{"formula": "(100)-oriented B2NP surface", "sg": "P-4m2", "case": "13.0 Å thick", "xc": "HISS", "electron affinity χ [eV]": 4.30}
{"formula": "Sc2FeRu3C2P2", "sg": "Cm", "xc": "DFT-r2SCAN", "calculated density [g/cm^3]": 6.708, "average distance from each atom to its closest neighbor [angstrom]": 2.036, "a-axis length [angstrom]": 10.97, "b-axis length [angstrom]": 3.568, "lattice parameter c [angstrom]": 6.767, "conventional unit-cell parameter β [deg]": 90.63}
{"formula": "hexagonal YGaO3", "sg": "P63cm", "case": "antimony dopant on a gallium site, substituted fraction x = 1/6", "xc": "DFT-HSE06", "a-axis length [angstrom]": 6.131, "lattice parameter c [angstrom]": 11.73, "mean dopant–neighbour distance over the 5 closest atoms [angstrom]": 2.218, "ΔV_atom/V_atom [%]": 3.628}
{"formula": "LiCNS", "sg": "Pnma", "case": "(010) surface, 7.3 Å film", "xc": "N12-SX", "remark": "doubtful: the cells may differ in a second way, such as a distortion that only some of them made, so their differences needn't come from the stated change", "electron affinity χ [eV]": 1.53}
{"formula": "PdTl2Br4Cl2", "sg": "I4/mmm", "xc": "DFT-r2SCAN", "volume [Å³/atom]": 29.0}
{"formula": "ordered Ga0.4Al0.6As", "sg": "Cm", "case": "neutral arsenic monovacancy (site 3 of 5), 30 atoms per supercell", "xc": "DFT-PBEsol", "calculated largest gap near E_F [eV]": 0.491, "calculated occupied-unoccupied gap [eV]": 0.000}
{"formula": "(110)-oriented Co3Ga2Al surface", "sg": "P4/mmm", "case": "6.0 Å thick", "xc": "DFT-r2SCAN", "average distance from each atom to its closest neighbor [angstrom]": 2.416, "vertical distance between the film's topmost and bottommost nuclei [angstrom]": 4.358, "shortest interatomic distance d_min [angstrom]": 2.366}
{"formula": "Sr2RhCuO6", "case": "(100) thin film, film thickness ~10 Å", "xc": "DFT-r2SCAN", "remark": "doubtful", "WF [eV]": 5.26}
{"formula": "TlCO2H", "case": "(001) thin film, thickness of about 9 Å, with substitution of the outermost O by Se", "xc": "DFT-HSE06", "calculated energy gap [eV]": 2.84}
{"formula": "ordered CdS0.875Se0.125", "sg": "Pmm2", "case": "neutral sulfur monovacancy (site 1 of 5), 32-atom supercell, referenced to the pure elements", "xc": "DFT-r2SCAN", "formation energy E_f [eV]": 3.32}
{"formula": "(100)-oriented Ba2CoB2O6 surface", "sg": "C2/m", "case": "12.5 Å thick", "xc": "r2SCAN+rVV10", "remark": "not the ground state", "electron affinity χ [eV]": 1.89}
{"formula": "SnZnSeTe", "case": "neutral Sn-on-Zn antisite in a sheet, 36-atom cell", "xc": "DFT-r2SCAN", "thickness excluding van der Waals radii [angstrom]": 6.022, "average nearest-neighbor outward relaxation at the defect site [angstrom]": 0.180, "maximum displacement of a host atom from its unrelaxed position [angstrom]": 0.742}
{"formula": "DyFe4Si2", "sg": "P42/mnm", "case": "(100) surface, 3.5 Å film", "xc": "DFT-PBEsol", "electronic DOS in a window of about ±0.2 eV centered on the Fermi energy [states/eV per atom]": 1.605, "spin polarization near E_F [%]": -67.38, "maximum local spin moment [Bohr magnetons]": 4.620}
{"formula": "(111)-oriented Ni2As surface", "sg": "Fm-3m", "case": "6.2 Å thick", "xc": "DFT-HSE06", "calculated energy gap [eV]": 0.00}
{"formula": "(110)-oriented TaN surface", "sg": "I41md", "case": "9.2 Å thick", "xc": "DFT-HSE06", "VBM depth below vacuum [eV]": 3.18}
{"formula": "BaMnN3", "sg": "Cmcm", "case": "(100) surface, 4.2 Å film", "xc": "DFT-r2SCAN", "WF [eV]": 2.23}